DFT results

Calculations on Mn on Si's site in diamond cubic Si (Fd-3m) (in its lowest form at each charge) with r²SCAN yield a trace of the relaxation volume tensor for q = -2, E<sub>F</sub> at the VBM of 4.7 Å3, a defect relaxation volume in charge state -2 at E<sub>F</sub> = E<sub>CBM</sub> of 10.3 Å3, a formation energy shift per percent of tensile biaxial (001) strain, q = -2, at E<sub>F</sub> = E<sub>V</sub> of -36 meV/% and a formation energy change per unit tensile strain under [110] uniaxial stress, q = -2, E<sub>F</sub> at the valence band maximum of -17 meV/%.
Calculations on a vacancy of P in zinc-blende InP (F-43m) (charge -1, atom: In with 4 P at 2.55 to 2.58 Å, 5.0 Å from the defect) with HSE06 ΔSCF on r2SCAN geometries (remark: such values missed their lab check, which had only other elements; one k-point can split like atoms by about 0.3 eV) yield a change in indium 3d binding energy from its perfect-crystal value of -0.31 eV.
With HISS, we obtain for an interstitial O2 molecule in amorphous In-Zn oxide (In:Zn = 1:2) (at a site beside a void where it rests at charge 0 as a triplet O2 molecule, with O bonded to no metal, and O bonded to Zn at 2.34 Å, Zn at 2.44 Å) (remark: a learned potential made the glass; not checked against measurements, and a related check on crystals missed; one site in one model) an E<sub>CBM</sub> - E(-/2-) of 0.62 eV.
With r²SCAN, we obtain for decohesion at a (0001) layer of interstitial hydrogen atoms in ruthenium metal (P6<sub>3</sub>/mmc, No. 194) (3.95 H atoms/nm² (1 per 4 primitive surface cells), charge-neutral supercell, cleaved between atomic layers 2.13 Å apart) a normal traction T<sub>n</sub> at rigid opening δ = 0.25 Å of 30.2 GPa, a normal traction T<sub>n</sub> at rigid opening δ = 0.45 Å of 36.1 GPa, a normal traction T<sub>n</sub> at rigid opening δ = 0.52 Å of 36.4 GPa, a normal traction T<sub>n</sub> at rigid opening δ = 0.65 Å of 35.6 GPa, a normal traction T<sub>n</sub> at rigid opening δ = 0.9 Å of 31.2 GPa and a normal traction T<sub>n</sub> at rigid opening δ = 1.4 Å of 19.0 GPa.
Calculations on the dissociation of SnF<sub>3</sub>(NH<sub>2</sub>) into SnF<sub>2</sub>(NH<sub>2</sub>) and F in the gas phase with r2SCAN-D4//ωB97X-D3(BJ) (remark: not checked against measurements) yield a bond dissociation energy at 0 K of 4.52 eV.
Calculations on Ge substituting for one Si atom at a depth of 0.5 Å in Si-terminated tetragonal WSi<sub>2</sub>(112) with rev-vdW-DF2 yield a Ge height above the topmost atoms of the clean surface of -0.33 Å, an off-site relaxation distance of germanium of 0.19 Å, a nearest-neighbor Ge–Si distance of 2.58 Å, a nearest-neighbor Ge–W distance of 2.71 Å, a net Bader charge of Ge of -0.20 e and a max. host atom displacement of 0.20 Å.
Calculations on substitutional nitrogen at the O site in the 180° polarization domain wall lying on (010) in Pca2_1 ZrO<sub>2</sub> (Pbca-like wall, tetragonal distortion reversed, polar layers in registry, charge state -1, defect at (0.25, 0.25, 0.25) in the nonpolar parent cell, 4-fold coordinated O site, one defect per 54 Å² of wall area) with r2SCAN on r2SCAN+rVV10 geometries (remark: not checked against measurements; uncorrected for its images' field, which can attract the wall) yield a defect–wall interaction energy, with attraction counted as positive of 0.014 eV and an abs(E<sub>domain</sub> 1 − E<sub>domain</sub> 2) of the defect of 0.000 eV.
With LDA, we obtain for polar orthorhombic Hf<sub>0.5</sub>Zr<sub>0.5</sub>O<sub>2</sub> with Ti substituting for 6.25% of the cations ((001) epitaxial film, biaxial strain of -3%, alloy modelled by one Hf<sub>15</sub>Zr<sub>15</sub>Ti<sub>2</sub>O<sub>64</sub> SQS, spatially uniform switching by oxygen transit through the metal planes, via Pbcm) (remark: the same calculation in r2SCAN+rVV10 missed its lab check; real films switch at far lower fields) an E<sub>c</sub>,int from the path's maximum slope, forward direction of 20.3 MV/cm and an intrinsic coercive field from max. dE/dP along the path, backward switching of 17.2 MV/cm.
Calculations on a Ga atom (bonded to 4 O; 2.67 Å from the defect) at interstitial H (charge -1; as H on metal; nearest metals In at 1.8 Å, Ga at 2.3 Å, Ga at 2.7 Å, Zn at 2.8 Å and Zn at 3.0 Å) in non-crystalline In–Ga–Zn oxide with [In]:[Ga]:[Zn] = 4:2:3 with r²SCAN (remark: such values missed their lab check; a learned potential made the glass; usually not the lowest form at this charge) yield a ⁷¹Ga QCC (C_Q) of -11.6 MHz and a η (EFG) of 0.78.
With optB88-vdW//rev-vdW-DF2, we obtain for the (201) surface plane of cobalt monosilicide (P2<sub>1</sub>3, No. 198) (outer planes as cut: Si/Si/Si/Si at depths of 0.0/0.3/0.6/0.9 Å) (remark: not checked against measurements) a γ<sub>surf</sub> (at mid-range chemical potentials) of 2.2 J m⁻².
Calculations on a freestanding 0.91 nm (111) film of molybdenum (Im-3m, No. 229) (d = 10 ML, current parallel to [1-21], T = 300 K) with r²SCAN (remark: not checked against measurements) yield a conductance per unit width in the ballistic limit (Fermi energy shifted by -0.2 eV) of 8.16 G₀/nm, a conductance per unit width in the ballistic limit (Fermi energy shifted by -0.1 eV) of 6.66 G₀/nm, a conductance per unit width in the ballistic limit (Fermi energy shifted by +0.1 eV) of 6.96 G₀/nm and a conductance per unit width in the ballistic limit (Fermi energy shifted by +0.2 eV) of 6.15 G₀/nm.
Calculations on the abstraction reaction Si<sub>2</sub>H<sub>6</sub> + H → SiH<sub>3</sub>SiH<sub>2</sub> + H<sub>2</sub> in the gas phase with transition-state theory with Eckart tunneling on ωB97M-V//ωB97X-D3(BJ) yield a log10 of the bimolecular rate constant in cm³/(molecule·s) at 100 °C (high-pressure limit) of -11.7, a log10 of the bimolecular rate constant in cm³/(molecule·s) at 200 °C (high-pressure limit) of -11.2, a log10 of the bimolecular rate constant in cm³/(molecule·s) at 300 °C (high-pressure limit) of -10.9 and a log10 of the bimolecular rate constant in cm³/(molecule·s) at 400 °C (high-pressure limit) of -10.7.
Calculations on the gas-phase dissociative electron attachment e⁻ + RhCp(CO)(py) → RhCp(py)⁻ (rearranged) + CO (py: pyridine) with ωB97M-V//ωB97X-D3(BJ) (remark: not checked against measurements) yield a thermochemical threshold at 0 K of 0.72 eV.
With LC-ωPBE-D3(BJ)/SMD//B3LYP-D4, we obtain for hydrolytic Si–Ge cleavage facilitated by aqueous ethylenediamine in a Si(GeH<sub>3</sub>)(OH)<sub>2</sub>-GeH<sub>3</sub> cluster representing SiGe (3 extra explicit H2O, [etchant] = 1 M, associative pathway) (remark: this method missed its lab check; in ωB97M-V/SMD it lies below a neighboring minimum, so is no barrier from that side) a ΔG(TS2, Si–Ge cleavage + H transfer) vs. separated reactants at 25 °C of 39.2 kJ/mol.
Calculations on the gas-phase reaction SnH3(NEt2) → SnH3(NHEt) + C2H4 with ωB97M(2)//PBE0-D3(BJ) (remark: not checked against measurements) yield an enthalpy of reaction at 298 K of 76.2 kJ/mol.
With rev-vdW-DF2//r2SCAN+rVV10, we obtain for the etch step CF4(g) → CF3 (on 1 Ni) + F (on 1 Si) (CF4 breaking its C-F bond) on bare NiSi(010), in the setting Pnma, whose b is the shortest axis (1.13 nm² cell) (remark: not checked against measurements; the surface is metastable, as it has a lower form) a reactant adsorption energy before reaction (negative means binding) of -0.14 eV and an energy of reaction, separated reactants to product of -1.56 eV.
Calculations on the 72 Ga atoms in Ga<sub>2</sub>O<sub>3</sub> in the amorphous phase (defect-free quenched configuration #3) with r²SCAN (remark: not checked against measurements; a learned potential made the glass) yield a standard deviation of the initial-state Ga 1s core-level shift across atoms of 0.24 eV, a most negative deviation of the initial-state gallium 1s binding energy from its mean of -0.54 eV and a largest upward shift of the Ga 1s core-level binding energy from its site-averaged value (initial-state model) of 0.66 eV.
With r²SCAN, we obtain for a Ga atom (bonded to 4 O; 2.97 Å from the defect) at interstitial H (charge -1; as a hydroxyl; nearest metals Ga at 2.4 Å, Zn at 2.5 Å, Zn at 2.6 Å, Ga at 2.8 Å and Ga at 3.0 Å) in non-crystalline In–Ga–Zn oxide with [In]:[Ga]:[Zn] = 1:1:4 (remark: not checked against measurements; a learned potential made the glass; it may ionize in a larger cell; metals trap two of the electrons, and in HSE06 such forms are almost never as stable as charge +1; without the cell's charged background, about 0.2 eV higher per unit of positive charge; with the core hole its sign may differ) an initial-state contribution to the Ga 1s binding energy shift from the average over Ga atoms in the defect-free film of 0.00 eV and an initial-state Ga 1s core-level shift (CLS) from the same atom's binding energy in the pristine structure of 0.05 eV.
With HSE06, we obtain for the Ni interstitial (Ni<sub>i</sub>) in baddeleyite-type hafnium dioxide (charge +3, spin 1/2, about C1 symmetry, nucleus: O with 4 Hf at 2.15 to 2.34 Å and 1 Ni at 2.42 Å, 2.42 Å from the atom with the most spin) a ¹⁷O A<sub>iso</sub> of -28.3 MHz, an axial component of the ¹⁷O hyperfine tensor, (A∥ − A<sub>iso</sub>)/2 of -14.8 MHz, a ¹⁷O C<sub>Q</sub> of -2.99 MHz, a quadrupole asymmetry parameter of 0.58, a spin-up minus spin-down electron count in the atom's Voronoi cell of 0.083 electrons and a net s-electron spin within the atom's projector augmented-wave sphere of 0.004 electrons.
Calculations on a ferroelectric o-phase (Pca21) Hf<sub>0.5</sub>Zr<sub>0.5</sub>O<sub>2</sub> (001) layer between two grounded Ti-terminated TiN (111) contacts (8 cation planes thick, ordered alloy, rock-salt TiN strained to fit the film, abrupt single-domain model, polarization counted from cubic fluorite, with 1/6 O removed for each outermost cation at its top interface, polarized away from the top interface) with PBEsol on r2SCAN+rVV10 geometries (remark: not checked against measurements; the film became distorted at an interface; the reference film became distorted at an interface; includes any change in the interface's reconstruction) yield a relative formation energy ΔE<sub>f</sub> (stoichiometric interface as zero, O<sub>2</sub> reservoir at 0 K, uncorrected) of 5.53 eV per O removed.
With r2SCAN + transition-state theory with r2SCAN vibrations, we obtain for the Al vacancy on Al-terminated fluorite AuAl2(111) (bulk-truncated surface, most stable termination) (remark: this method missed its lab check on pure metals' adatoms; this ideal face wouldn't be stable in equilibrium) a log10 of the defect diffusion coefficient in cm²/s at 300 °C of -9.0, a log10 of the surface mass-transport diffusivity δD (cm³/s) at 100 °C, stoichiometric crystal of -25.9, a log10 of the surface mass-transport diffusivity δD (cm³/s) at 300 °C, stoichiometric crystal of -20.1 and a log10 of the surface mass-transport diffusivity δD (cm³/s) at 400 °C, stoichiometric crystal of -18.5.
Calculations on Al(CH<sub>3</sub>CH(CH<sub>2</sub>)CH<sub>3</sub>)2Cl on Al/Co-terminated CoAl(110) with rev-vdW-DF2 (remark: this method missed its lab check on binding energies; some starts fell apart, so it may be short-lived) yield an adsorption Gibbs free energy ΔG<sub>ads</sub>(T, p) at T = 200 °C and p = 10 Pa, harmonic approximation of -0.67 eV, an adsorption Gibbs free energy ΔG<sub>ads</sub>(T, p) at T = 300 °C and p = 10 Pa, harmonic approximation of -0.38 eV and an adsorption Gibbs free energy ΔG<sub>ads</sub>(T, p) at T = 400 °C and p = 10 Pa, harmonic approximation of -0.08 eV.
Calculations on atomic phosphorus incorporated interstitially just below the Si-terminated (111) facet of C54 TiSi<sub>2</sub> (axes a < b < c, 1.5 P atoms/nm², most stable site up to 2.15 Å deep) with rev-vdW-DF2 (remark: the clean surface is partly reconstructed; a host atom moved far off its site; metastable, as a structure with a displaced host atom lies over 1 eV lower) yield a max. host atom displacement of 1.43 Å and a host-lattice strain energy of 2.64 eV.
Calculations on the etch reaction LiF(s) + HBr(g) → LiBr(g) + HF(g) of bulk crystalline LiF (Fm-3m) with RPBE//r2SCAN+rVV10 (remark: only r2SCAN+rVV10 has a lab check's verdict) yield an energy change of the overall reaction per etched atom of 1.91 eV.